DFT results

When potassium interstitial at the 30° Shockley partial in Si (space group Fd-3m) (Burgers vector 1/6⟨112⟩, line along ⟨110⟩, glide plane (111), core structure: glide set, with its core atoms paired along the line, one defect per 15.4 Å of line) is calculated with r²SCAN, the shortest interatomic distance from K in the bulk crystal (charge state +1) is 2.59 Å and the Löwdin atomic charge on K in the bulk (q = +1) is 0.85 e.

We ran PBEsol on interfacial Zn in the Cu(111)/bcc-Ta(110) coincidence-lattice supercell (Γ = 1/0.78 atoms/nm², 14:10 interface supercell, twisted by 10.2°, Ta lattice strained 3.1% and -2.7%) (remark: the same calculation in r2SCAN missed its lab check; an idealized interface, with no sites tried inside the Ta; the conductor would break within itself first) and found that its Rice-Wang change in work of separation per solute atom, solute on the Cu fracture surface (negative if embrittling) is -0.17 eV.

When the reaction SiBr* + H* → HBr* + Si* on Si-terminated TaSi2(10-12) is calculated with harmonic transition-state theory on r2SCAN+rVV10//rev-vdW-DF2 (remark: the same calculation in rev-vdW-DF2 missed its lab check on barriers; the surface itself rearranges; an earlier saddle may be higher), the log10 of the forward rate coefficient in s⁻¹ per surface site at 200 °C, for unit coverages of the reactants is -6.1, the log10 of the forward rate coefficient in s⁻¹ per surface site at 300 °C, for unit coverages of the reactants is -2.7, the log10 of the forward rate coefficient in s⁻¹ per surface site at 400 °C, for unit coverages of the reactants is -0.3 and the log10 of the site-normalized backward rate constant in s⁻¹ at unit coverages, 300 °C is 10.2.

We ran LAK on r2SCAN geometries on an O atom (bonded to 1 In and 3 Zn; 3.90 Å from the defect) at an O vacancy holding one H (charge +1; as H on metal; the missing O was bonded to 3 In and 1 Zn; nearest metals In at 2.1 Å, In at 2.1 Å, In at 2.5 Å, Zn at 2.7 Å and Ga at 3.1 Å) in a-InGaZnO4 (cooling rate 3 K/ps) (remark: such values missed their lab check; a learned potential made the glass) and found that its nuclear quadrupole coupling constant C_Q of ¹⁷O is -1.77 MHz.

When MoOF4 adsorbed on bare W(110) slab (10 Pa gas pressure, 1.13 nm² cell) is calculated with transition-state theory on optB88-vdW//r2SCAN+rVV10 (remark: not checked against measurements; the adsorbed molecule has a nearly broken bond), the log10(θ) at adsorption-desorption equilibrium for the intact molecule, 250 °C, reactions ignored is 0.0.

When the gas-phase dissociative electron attachment e⁻ + Mo(iPrCp)H → Mo(iPrCp) + H⁻ is calculated with ωB97M-V//ωB97X-D3(BJ) (remark: not checked against measurements; a ground state's spin is unsure), the thermodynamic energy threshold E_thr at 0 K is 2.44 eV.

When the reaction Si-O + HF → Si-F + H-O of one molecule with one Si-O bond in amorphous Si2N2O network (one site picked for a low-lying TS, d(Si–O) = 1.63 Å, ∠Si–O–Si = 122°, attacked Si bound to 3 O + 1 N, leaving O to 2 Si) is calculated with transition-state theory on r2SCAN+rVV10 (remark: not checked against measurements; a learned potential made the glass; may be several orders of magnitude too high; the attacked bond doesn't fully break; no tunnelling or back reaction), the lg k at 25 °C (rate constant k in s⁻¹, reactant molecule already beside the bond) is -1.5 and the log10 of the rate in s⁻¹, normalized per bond, at the equilibrium gas loading for 1 bar and 25 °C is -1.5.

We ran r2SCAN+rVV10 on the reaction O-H* + ZrCp(NMe2)3 → O-Zr(C5H5)(NMe2)2* + HNMe2 (first ligand exchange) on wurtzite ZnO(0001) with a bridging hydroxyl coverage of 5.6 OH/nm² (1.08 nm² surface cell) (remark: not checked against measurements; other bonds change too; the polar slab has an unscreened field) and found that its reaction energy ΔE, separated reactants → separated products is -2.25 eV, its reaction energy ΔE, separated reactants → adsorbed products (before desorption) is -2.70 eV and its energy required to desorb the gaseous product is 0.45 eV.

We ran HSE06 on r2SCAN+rVV10 geometries on Ba4Hf3O10 (space group I4/mmm) and found that its theoretical band gap is 5.19 eV.

When gaseous Ge(vinyl)4 (name: tetravinylgermane) is calculated with ωB97M-V//ωB97X-D3(BJ), the cation relaxation energy (E_rearranged − E_neutral geometry) is -1.55 eV.

When aqueous S2O3²⁻ (singlet; ligand, in any protonation state: thiosulfate) is calculated with ωB97M-V/SMD//B3LYP-D4 with 12 explicit outer waters, the mean net charge of the outer water shell from IAO population analysis is -0.51 e.

We ran B3LYP-D4/C-PCM on the first intermediate in the aqueous cleavage of the Si-C bond of SiF3-CH2SiH3 (a cluster model of SiC or SiCO) by HF2⁻ (3 further explicit waters, etchant at 1 mol/L, associative path; at this point: adduct) and found that its Si–C distance to the leaving group is 1.861 Å.

We ran HSE06 ΔSCF on r2SCAN+rVV10 geometries on a Cl atom (bonded to B; accepting 2 H bonds from O; one of 3 alike) of intact adsorbed BCl3 on hydroxylated α-Al2O3(0001), with 15.3 bridging OH per nm² (coverage 0.73 per nm²) (remark: its lab check passed, but had no case like this; a bond of the surface opens) and found that its Cl 2p3/2 XPS binding energy referred to the vacuum level of the surface before adsorption and calibrated to a single measured peak is 203.50 eV.

When the reaction O-H* + HfCl4 → O-HfCl3* + HCl at a full inhibitor layer of acetic acid (bound by AcOH + OH* → C2H3O2* + H2O; 3.4 per nm²), less one molecule per cell, on OH-terminated a-WO3 (4.1 OH/nm²) as a model for tungsten native oxide (10 Pa gas pressure, 1.46 nm² cell) is calculated with transition-state theory on rev-vdW-DF2//r2SCAN+rVV10 (remark: not checked against measurements; a structure isn't fully relaxed; one patch of a glass that a learned potential made; with estimated vibrations), the activation energy for reaction out of the adsorbed state from the Arrhenius equation at 250 °C is 0.89 eV and the log10 of the surface reaction rate constant relative to the adsorbed state, k in s⁻¹, T = 250 °C is 4.5.

When an O atom (bonded to 3 Ga; 3.52 Å from the defect) at an O vacancy holding one H (charge -1; as H on metal; the missing O was bonded to 2 Ga and 1 Zn; nearest metals Ga at 1.3 Å, Ga at 2.0 Å, Zn at 2.1 Å, Ga at 3.1 Å and Ga at 3.3 Å) in a-Ga-Zn-O (cation ratio Ga:Zn = 2:1) is calculated with r²SCAN (remark: such values missed their lab check; a learned potential made the glass; metals trap two of the electrons, and in HSE06 such forms are almost never as stable as charge +1), the nuclear quadrupole coupling constant C_Q of ¹⁷O is 5.35 MHz and the electric field gradient asymmetry parameter is 0.06.

When wurtzite-structure AlN with 6.25% cation-site occupancy by zirconium and 2.08% charge-compensating metal-site vacancies ((0001) film, +2% biaxial strain, one Al44Zr3N48 SQS) is calculated with r2SCAN+rVV10 (remark: this method missed its lab check), the thickness coupling coefficient kt² is 17.7 %.

When an O atom (bonded to C, and to Hf of the surface) of intact adsorbed benzaldehyde on monoclinic HfO2(-111) hydroxylated to 2.3 bridged and 2.3 terminal OH groups/nm² (adsorbed at an areal density of 0.76/nm²) is calculated with PBEsol ΔSCF on r2SCAN+rVV10 geometries (remark: its lab check passed, but had no case like this), the O 1s XPS binding energy referred to the vacuum level of the surface before adsorption and calibrated to a single measured peak is 537.98 eV and the O 1s core-level shift with respect to the substrate line is 2.63 eV.

When the gas-phase reaction Pt(CO)3 → Pt(CO)2 + CO is calculated with a collision-limit estimate on ωB97M-V//PBE0-D3(BJ) (remark: not checked against measurements), the log10 of the upper limit to the high-pressure-limit rate constant (s⁻¹) at 200 °C is 8.6, the log10 of the upper limit to the high-pressure-limit rate constant (s⁻¹) at 300 °C is 10.2 and the log10 of the upper limit to the high-pressure-limit rate constant (s⁻¹) at 400 °C is 11.3.

When the removal of one fluorine atom from an isolated GeHF2Cl molecule to leave GeHFCl is calculated with ωB97M-V//ωB97X-D3(BJ) (remark: not checked against measurements), the bond dissociation energy (BDE) at 0 K is 5.34 eV.

When copper replacing one host atom in the outermost plane of the aluminum (111) surface is calculated with rev-vdW-DF2, the height of the copper atom over the uppermost atoms of the pristine surface is -0.31 Å, the distance of Cu from the ideal lattice position is 0.31 Å, the closest copper–aluminum contact distance is 2.61 Å, the Bader charge on Cu is -0.84 e and the maximum displacement of the host atoms is 0.08 Å.

We ran optB88-vdW//rev-vdW-DF2 on cyclo[CH2CH2CH2CH2CH2CH] adsorbed on Rh(111) (remark: the same calculation in rev-vdW-DF2 missed its lab check) and found that its formation energy (reference species: CH4(g), H2(g)) is 3.59 eV.

When HCHO(a) → CH2(a) + O(a) on the Ir(111) surface with a preadsorbed fluorine density of 13.6 atoms/nm² (surface cell area 1.03 nm²) is calculated with optB88-vdW//rev-vdW-DF2 (remark: the same calculation in rev-vdW-DF2 missed its lab check on clean surfaces' barriers; the barrier may be too high, as the path starts above the reactants' lowest state), the activation energy (Ea) relative to the adsorbed reactant state is 1.59 eV and the reverse Ea relative to isolated adsorbed products is 0.17 eV.

We ran HSE06 on the V_O defect in ordered Hf0.5Zr0.5O2 (space group Pc) (polar orthorhombic phase, Hf and Zr in alternate (001) planes, charge +1, spin 1/2, on the O site with 1 Hf and 2 Zr at a mean 2.11 Å, about C1 symmetry, nucleus: Zr with 6 O at 2.01 to 2.25 Å, 3.94 Å from the atom with the most spin) and found that its Nf↑ − Nf↓ in the atom's PAW sphere is 0.001 electrons.

We ran r²SCAN on the Br_C defect in C (space group Fd-3m) (in the q = +1 charge state) and found that its d_Br–C (3 nearest C) is 1.85 Å, its Br–C bond-stretching force constant (3 nearest C neighbours) is 11.1 eV/Å², its distance between Br and its 4th closest C neighbour is 1.96 Å and its spring constant along the line from bromine to the 4th closest carbon atom is 5.9 eV/Å².

We ran PBEsol on a single Cu adatom on Cu(111) with a 3:1 Cu:Mn mixed surface layer (remark: the added element's arrangement is assumed) and found that its shortest adatom–Cu bond length at the global-minimum site is 2.35 Å, its zad − z_top(clean) at the lowest-energy site is 1.66 Å, its Bader partial charge at the energetically preferred site is 0.00 e and its absolute value of the Hirshfeld-projected spin moment on the adatom, most stable site is 0.00 Bohr magnetons.

When CHC adlayer on the Co/Si-terminated CoSi(100) surface (surface cell area 1.17 nm²) is calculated with rev-vdW-DF2 (remark: the surface itself rearranges), the electron work function at a surface coverage of 9.4 nm⁻² is 3.83 eV, the adsorbate Bader charge, averaged over the adlayer, at 9.4 adsorbates/nm² is -1.13 e, the electron work function at a surface coverage of 10.2 nm⁻² is 4.00 eV and the adsorbate Bader charge, averaged over the adlayer, at 10.2 adsorbates/nm² is -1.03 e.

We ran HSE06-D3(BJ) on r2SCAN+rVV10 geometries on a parallel bilayer of BN midway between Ab Bc and Ab Ca stacking (under a vertical pressure of 1 GPa, sites lettered from the bottom, anions in capitals) (remark: not checked against measurements; sensitive to the layer spacing, which this method didn't relax) and found that its energy (enthalpy) relative to Ab Bc stacking is 4.86 meV per unit cell.

When a freestanding Ga2O3 membrane with (100) faces and 6 cation layers, taken from the β polymorph (C2/m) (clean surfaces, biaxial strain ε = -2%, indices of the 12.2 × 3.0 × 5.8 Å bulk cell) is calculated with r2SCAN+rVV10 (remark: not checked against measurements), the d_1,2 (cation layers numbered from the surface, mean of both surfaces) is 3.010 Å, the d_2,3 (cation layers numbered from the surface, mean of both surfaces) is 3.050 Å and the d_3,4 (cation layers numbered from the surface, mean of both surfaces) is 3.013 Å.

We ran B2GP-PLYP-D3(BJ)//ωB97X-D3(BJ) on gaseous NHSiMe3 (name: trimethylsilylaminyl radical) (remark: not checked against measurements) and found that its IP_vert is 9.68 eV, its adiabatic IP (cation undergoes rearrangement) is 5.58 eV, its vertical EA is 1.34 eV and its anion VDE is 2.17 eV.

When F migration by the interstitial mechanism in WN (space group Pm-3m) (at rest F takes a site of N and pushes that atom out, under 1 bar each of HF and H2, as if the solution stayed dilute and no compound formed) is calculated with r2SCAN + harmonic transition-state theory (remark: not checked against measurements; the lowest interstitial has a host atom off its site, which may take a high barrier to reach; in the undisturbed crystal it would dissolve less, bind to vacancies much more strongly and perhaps move faster; a lower path may have been missed; reaching this path from the most stable site may cost more), the base-10 logarithm of the permeability in atoms per meter per second at 100 °C is -67.2, the base-10 logarithm of the permeability in atoms per meter per second at 400 °C is -29.5 and the base-10 logarithm of the permeability in atoms per meter per second at 800 °C is -11.9.

When an O atom (neighbours Ga at 1.87 Å (which has 4 O), Zn at 1.93 Å (4 O), In at 2.06 Å (3 O); 3.46 Å from the defect) at an O vacancy (charge +1; the missing O was bonded to 1 In, 1 Ga and 2 Zn; nearest metals In at 1.8 Å, Zn at 2.4 Å, Zn at 2.4 Å, Ga at 2.7 Å and Zn at 3.4 Å) in amorphous InGaZnO_x (In/Ga/Zn molar ratio 1/1/2) is calculated with r²SCAN (remark: not checked against measurements; a learned potential made the glass; this form is never the stable one in HSE06), the isotropic component of the ¹⁷O hyperfine tensor is -32.3 MHz, the ¹⁷O HFC tensor principal value of least magnitude is -20.2 MHz, the principal ¹⁷O hyperfine coupling constant of intermediate magnitude is -20.4 MHz and the largest-magnitude principal value of the ¹⁷O hyperfine tensor is -56.5 MHz.

We ran PBE0-D3(BJ)/SMD//B3LYP-D4 with no outer waters and a literature proton hydration energy on the aqueous equilibrium [Hf(H3SiO4)(OH)3(H2O)2] ⇌ [Hf(H3SiO4)(OH)4(H2O)]⁻ + H⁺ (ligand, in any protonation state: silicate) (remark: the same calculation in ωB97M-V/SMD missed its lab check; the method's mean absolute error on like measurements is 4.1 log units) and found that its acid dissociation constant (pKa) at 25 °C is 8.8.